First-principles data

SiO2 on Si0.75Ge0.25(001) strained to Si, Si atom (bonded to 3 O at 1.64 to 1.65 Å and 1 Si at 2.62 Å; 1.3 Å from the defect's centre; 3.1 Å into the amorphous SiO2 from the interface) at an O vacancy (charge 0; 3.0 Å into the amorphous SiO2 from the interface) in a stack / PBEsol ΔSCF on HSE06 geometries (remark: atoms' shifts narrowly missed their lab check; one small model of the interface; the alloy is an ordered stand-in; a final state kept from drawing electrons into an empty level; the frozen core made Si's shifts 12% too large in test molecules) / defect-induced shift in the Si 2p binding energy of the same atom: -0.60 eV / contribution of initial-state effects to the silicon 2p XPS shift compared with the same atom without the defect: -0.02 eV / final-state (screening) contribution to the Si 2p binding energy shift relative to the same atom in the defect-free structure: -0.58 eV
m-hafnium oxide, Si substituting for Hf, charge +1, spin 1/2, about C1 symmetry, nucleus: O with 3 Hf at 2.04 to 2.14 Å, 2.71 Å from the atom with the most spin / HSE / ¹⁷O isotropic hyperfine coupling constant: -5.54 MHz / b(¹⁷O) in A∥ = a + 2b: -5.20 MHz / quadrupolar coupling constant χ of oxygen-17: 0.63 MHz / η: 0.87 / N↑ − N↓ in the atom's Voronoi cell: 0.029 electrons / spin-up minus spin-down s occupation in the atom's PAW sphere: 0.001 electrons
amorphous phase of InGaZnO$_4$ (270 K/ps quench), O atom (neighbours Ga at 1.88 Å (which has 4 O), Ga at 1.97 Å (5 O), In at 2.24 Å (5 O), In at 2.55 Å (6 O)), defect-free, melt-quenched sample 3, broadened by 1 eV, energy scale aligned to the experimental peak of ZnO / r2SCAN with half a core hole (remark: not checked against measurements; a learned potential made the glass) / cross section at the 1st of 2 maxima in the O K-edge NEXAFS spectrum: 1.19 Mb / O K-edge XANES peak height (absolute cross section, 2nd of 2 peaks): 0.45 Mb
zinc oxide (ZnO), missing Zn atom paired with Al substituting for Zn, charge +1, spin 1, about Cs symmetry, nucleus: O with 3 Zn at 2.00 to 2.01 Å, with the most spin, mean of 2 alike / HSE / site-projected net spin of p character (PAW sphere): 0.681 electrons
amorphous Al2O3 between Mo(110) electrodes, O atom (bonded to 1 Al at 1.81 Å and 3 Mo at 2.09 to 2.15 Å; 1.3 Å outside the electrode's outer plane) in a stack / r²SCAN (remark: one small model of the interface; the stack has a lower, rebuilt form) / Bader charge on O in the ground state: -1.38 e
gaseous PN, name: phosphorus mononitride / binary-encounter-Bethe (BEB) theory on Hartree-Fock orbitals with an ωB97M-V threshold (remark: not checked against measurements) / peak value of the total electron ionisation cross-section Q$_{ion}$: 4.84 Å² / incident electron energy at maximum ionization cross section: 70 eV
gas-phase dissociative ionization e⁻ + Zr(NEtMe)2 → Zr(NEtMe)⁺ (rearranged) + NEtMe + 2 e⁻ / B2GP-PLYP-D3(BJ)//ωB97X-D3(BJ) (remark: not checked against measurements; a ground state's spin is unsure) / reaction threshold energy from thermochemistry at 0 K: 9.44 eV
W(110) (clean surface), reaction Ti(NMe2)4 → C8H23N4Ti* + H* (by C-H scission; Ti(NMe2)4 = tetrakis(dimethylamido)titanium), cell footprint 1.13 nm² / optB88-vdW//r2SCAN+rVV10 (remark: not checked against measurements) / reaction energy with the products still adsorbed, referenced to the separated reactants: -3.96 eV
amorphous Al$_2$O$_3$ with 7.2×10¹⁴ OH/cm², reaction O-H* + MoO2Cl2 → O-MoO2Cl* + HCl at a full inhibitor layer of dichlorodimethylsilane (bound by SiMe2Cl2 + H* → SiC2H6Cl* + HCl; 3.6 per nm²), in-plane cell area 1.11 nm², pressure of the gas 10 Pa / transition-state theory on HSE06-D3(BJ)//r2SCAN+rVV10 (remark: not checked against measurements; one patch of a glass that a learned potential made; the slab has a lower form; with estimated vibrations) / common logarithm of the forward reaction rate coefficient (per second, from the adsorbed state) at 400 °C: -6.5
polar orthorhombic (Pca21) ZrO2 with Ti on 6.25% of the cation sites, stress-free, one quasi-random Zr30Ti2O64 cell / HSE (remark: not checked against measurements) / mean optical dielectric constant: 4.75
perovskite CaTiO3 with 1 Nb for Ti and 1 N for O in 8 formula units, lowest arrangement found, stress-free, space group P1, pseudocubic axes a ≤ b ≤ c / r2SCAN+rVV10 (remark: not checked against measurements) / unit cell parameter a: 3.814 Å / cell parameter along the b axis: 3.823 Å / length of lattice vector c: 3.850 Å / volume per f.u.: 56.14 Å^3 / mean octahedron–anion–octahedron bond angle: 153.6 degrees / maximum deviation from 90° of the angles between lattice vectors: 1.0 degrees
amorphous HfO2 on amorphous InGaZnO4, model's 14 Hf atoms bonded to six O in the amorphous HfO2 in a stack / PBEsol on HSE06 geometries (remark: atoms' shifts narrowly missed their lab check; one small model of the interface; the frozen core made Hf's shifts 21% too large in test molecules) / ⟨ΔE$_B$⟩ of Hf 4f (initial state, zero at the mean line inside the amorphous HfO$_2$): -0.09 eV / minimum initial-state Hf 4f core-level shift relative to the mean line inside the amorphous HfO$_2$: -0.41 eV / maximum initial-state Hf 4f core-level shift relative to the mean line inside the amorphous HfO$_2$: 0.47 eV
dissociative electron attachment to gas-phase CHFClI yielding F⁻ and CHClI / PBE0-D3(BJ)//ωB97X-D3(BJ) (remark: not checked against measurements) / reaction threshold energy from thermochemistry at 0 K: 1.18 eV
Si(100)(2×1)-Cl, one Cl atop each dimer atom, etch step (*Ge)SiCl3 + Cl(g) → *Ge• + SiCl4(g) (Cl• breaking the last Si-Ge back bond, from the Si side; once the site has reacted with 2 Cl2; Ge in place of two of the site's Si neighbours), simulation cell with a 1.18 nm² cross-section parallel to the surface / r2SCAN+rVV10 (remark: not checked against measurements; includes the strain of a crowded layer; without the halogen atom's spin-orbit coupling) / ΔE$_{ads}$ before reaction (negative if bound): -0.37 eV / ΔE$_{rxn}$ (separated reactants → separated products): -4.49 eV / final-state energy before desorption, relative to the separated reactants: -4.81 eV
SiCl$_2$* ⟶ SiCl* + Cl* at the Si-terminated (011) facet of IrSi (lattice constants b < a < c) / harmonic transition-state theory on rev-vdW-DF2 (remark: this method missed its lab check on barriers) / base-10 logarithm of the forward reaction rate constant in s⁻¹ at 200 °C: 9.1 / base-10 logarithm of the forward reaction rate constant in s⁻¹ at 300 °C: 9.8 / base-10 logarithm of the forward reaction rate constant in s⁻¹ at 400 °C: 10.2 / log10 of the site-normalized backward rate constant in s⁻¹ at unit coverages, 300 °C: 9.2 / log10 of the reaction probability per gas-surface collision at 300 °C: 0.0
one gallium atom on an unsupported 1H-phase WSe$_2$ monolayer with one selenium vacancy on the upper side, adatom arriving from the upper side, at its relaxed position / r2SCAN+rVV10 (remark: this method missed its lab check) / out-of-plane position relative to the sheet centre plane: 1.94 Å
gallium nitride (GaN), Li substituting for Ga paired with Ca substituting for Ga, Cs geometry, charge q = -2 / HSE06 at r2SCAN's lattice (remark: the defect has a further local mode, which wasn't calculated; further local modes may be missing) / mean Li–N distance (defect Li to 4 N neighbours): 2.019 Å
model SiOCH: methylated a-SiO$_2$, 2.8 Si-CH$_3$ nm⁻², 1.4 OH nm⁻², reaction OH* + PhCOOH → C7H5O2* + H2O (PhCOOH = benzoic acid), in-plane cell area 1.45 nm², pressure of the gas 10 Pa / transition-state theory on r2SCAN+rVV10 (remark: this method missed its lab check on sticking probabilities; one patch of a glass that a learned potential made; the slab may have a lower form) / Arrhenius parameter E$_a$ for the rate constant from the adsorbed state at 250 °C: 1.02 eV / log₁₀ of the Arrhenius prefactor for the surface reaction starting from the adsorbed state, in s⁻¹, at 250 °C: 12.4 / common logarithm of the forward reaction rate coefficient (per second, from the adsorbed state) at 250 °C: 2.5 / base-10 logarithm of the reverse rate coefficient in s⁻¹ at 250 °C: 4.5 / log10 of the probability of reaction per gas-surface collision at 250 °C: -7.8
gas-phase reaction [HfEt4]2 → 2 HfEt4 / ωB97M-V//PBE0-D3(BJ) (remark: not checked against measurements) / ΔH_298K of dissociation: 66.2 kJ mol⁻¹ / G(products) − G(reactants) at 298 K and 1 bar: -18 kJ mol⁻¹ / G(products) − G(reactants) at 500 K and 1 bar: -70 kJ mol⁻¹ / G(products) − G(reactants) at 700 K and 1 bar: -120 kJ mol⁻¹
an adlayer of atomic B on Pt(111), 1.29 nm² cell / r2SCAN+rVV10//rev-vdW-DF2 (remark: the surface itself rearranges; lies above a mixture of thinner and denser layers in rev-vdW-DF2) / average formation energy per adsorbate with respect to BH$_3$ and H$_2$ gases, 4.7 adsorbates/nm²: -1.93 eV
gas-phase reaction SiHMe(OEt)2 + HF → SiHF(OEt)2 + CH4 / CCSD(T)//PBE0-D3(BJ) (remark: not checked against measurements; the barrier from the reactants' complex may be much higher) / ΔH^‡ at 298 K for one step, referenced to isolated reactants: 138.7 kJ mol⁻¹
bare TiN(100), reaction HfCp2Me2 → Hf(C5H5)2Me* + Me* (HfCp2Me2 = bis(cyclopentadienyl)dimethylhafnium), 1.16 nm² cell / r2SCAN+rVV10 (remark: this method missed its lab check on barriers) / activation energy from the adsorbed state: 1.02 eV / transition-state energy relative to the separated reactants: 0.01 eV
amorphous SnO2 / DD-PBE0 (remark: a learned potential made the glass; not checked against measurements; larger cells give narrower gaps) / calculated E$_g$ including tail states: 2.80 eV
clean Ru(10$\bar{1}$0) slab, etch step O3(g) → O (on 2 Ru) + O2 (on 2 Ru) (O3 breaking its O-O bond), simulation cell with a 0.92 nm² cross-section parallel to the surface / rev-vdW-DF2//r2SCAN+rVV10 (remark: not checked against measurements; its electronic state is in doubt; r2SCAN+rVV10's magnetism here may be an artefact) / energy of reaction, separated reactants to product: -6.81 eV
the gas-phase ion-pair formation e⁻ + WHF → WH⁺ + F⁻ + e⁻ / B2GP-PLYP-D3(BJ)//ωB97X-D3(BJ) (remark: not checked against measurements) / reaction threshold energy from thermochemistry at 0 K: 10.23 eV
amorphous InGaZnO_x (In/Ga/Zn molar ratio 2/1/2), O atom (bonded to 2 In and 2 Zn; 3.14 Å from the defect) at an O vacancy (charge 0; the missing O was bonded to 3 In; nearest metals In at 1.8 Å, In at 1.9 Å, In at 2.5 Å, In at 3.2 Å and Zn at 3.5 Å) / HSE06 on r2SCAN geometries (remark: such values missed their lab check; a learned potential made the glass) / ¹⁷O quadrupolar coupling constant C_Q: -2.15 MHz
calcium- and zirconium-codoped wurtzite AlN, with 8.33% and 8.33% of cation sites occupied, respectively, (0001) growth plane, 0% biaxial strain, one quasi-random Al$_{40}$Ca$_4$Zr$_4$N$_{48}$ simulation cell, free of domain walls / GGA-PBEsol (remark: not checked against measurements) / stiffness matrix element C11: 307 GPa / stiffness matrix element C12: 135 GPa / stiffness matrix element C13: 116 GPa / stiffness matrix element C33: 263 GPa / stiffness matrix element C44: 91 GPa
Ti$_2$Rh (I4/mmm) / r2SCAN + SOC + Boltzmann transport (remark: the same calculation in r2SCAN missed its lab check) / electron mean free path λ along a at 295 K, from the ρλ product and the phonon-limited resistivity: 15.9 nm / electron mean free path λ along c at 295 K, from the ρλ product and the phonon-limited resistivity: 13.9 nm / current-weighted electron mean free path along the a axis at 295 K: 16.3 nm / current-weighted average electronic mean free path in the c direction at 295 K: 15.3 nm
the reaction Al(N(CH3)2)I* → AlI* + N(CH3)2* on Al-terminated Al3Ta(110) / RPBE//rev-vdW-DF2 (remark: this method puts whole depositions too far uphill; the surface itself rearranges) / surface reaction energy ΔE, each adsorbate in its own cell: 0.59 eV
4H-silicon carbide, Se substituting for C, 4H phase, 1×10²⁰ cm⁻³ defects on C h sites, charge state +2, without free-carrier scattering, orientationally averaged / r2SCAN + T-matrix and Boltzmann transport (remark: this method missed its lab check on dopants that give free carriers; the defect's scattering is probably a little low) / relative lowering of the 300 K lattice thermal conductivity: 58 % / defect-induced thermal resistivity at 300 K: 3.3 m K/kW
H_i in a-In-Ga-Zn-O (In:Ga:Zn = 10:1:1), structure 7, 177 atoms per cell / HSE06 + transition-state theory with r2SCAN prefactors (remark: a learned potential made the glass; the activation energy is too high, to judge by measurements) / effective activation energy of defect diffusion, charge state +1, 100 to 400 °C: 1.33 eV / log D$_0$ (base 10, D$_0$ in cm²/s) from the Arrhenius relation D = D$_0$ exp(-E$_a$/kT), q = +1, 100 to 400 °C: -0.4
Ir(111) with adsorbed SiCl / r2SCAN+rVV10//rev-vdW-DF2 (remark: the same calculation in rev-vdW-DF2 missed its lab check) / ΔE$_{form}$ with SiH$_4$, HCl and H$_2$ gases as the energy reference: -3.35 eV